## ZrCu4Ag (space group F-43m)
PBEsol results
ω_log: 16.5 meV
intrinsic London penetration depth: 59 nm
ξ0 (clean limit): 315 nm
superconducting gap variation over the Fermi surface: 41 %
λ × mean-squared phonon energy: 161 meV²

## Zr3AlC4 (space group Pm-3m)
PBEsol results
ω_log: 31.0 meV
intrinsic London penetration depth: 52 nm
ξ0 (clean limit): 622 nm
λ × mean-squared phonon energy: 694 meV²

## RhSi2 (space group #225)
PBEsol results
ω_log: 13.3 meV
intrinsic London penetration depth: 40 nm
ξ0 (clean limit): 157 nm
superconducting gap variation over the Fermi surface: 26 %
λ × mean-squared phonon energy: 357 meV²

## Lu2NS (space group #194)
PBEsol results
ω_log: 24.0 meV
intrinsic London penetration depth: 54 nm
ξ0 (clean limit): 4621 nm
λ × mean-squared phonon energy: 374 meV²